Calculated properties

HSE06-D3(BJ) on r2SCAN+rVV10 geometries run on one Br atom on free-standing graphene with a divacancy rebuilt as three pentagons and three heptagons, at the transition state for permeation (remark: bonds of the sheet break open) finished: total spin moment M_s = 1 μ_B
HSE06 run on N_O near the a-Al2O3/a-InGa3Zn2O8 interface, distance to interface 1 = 1.8 Å, in a-Al2O3, nearest neighbors 2 × Al, 1 × Ga (remark: one site in one model; this method missed its lab check; includes rebonding) finished: vertical transition level relative to the a-InGa3Zn2O8 valence band maximum, q = 0 → +1 = 0.15 eV, reorganisation energy released in charge state +1 after vertical charge transition from 0 = 1.77 eV, 1D configuration coordinate offset ΔQ, charge states +1/0 = 7.1 amu^½ Å